Simulation summary

Calculations on a two-dimensional crystal of Sb2Te2S with PBEsol+D3(BJ) (remark: doubtful: it includes the strain energy of another functional's geometry) yield an energy of mixing from Sb2Te3 and Sb2S3 as such sheets of 21.41 meV/atom.
Calculations on a two-dimensional crystal of Sb4Te5S with PBE yield an energy of mixing from Sb2Te3 and Sb2S3 as such sheets of 13.18 meV/atom.
Calculations on a two-dimensional crystal of Sb4Te3S3 with r²SCAN (remark: doubtful: it includes the strain energy of another functional's geometry) yield an energy of mixing from Sb2Te3 and Sb2S3 as such sheets of 44.03 meV/atom.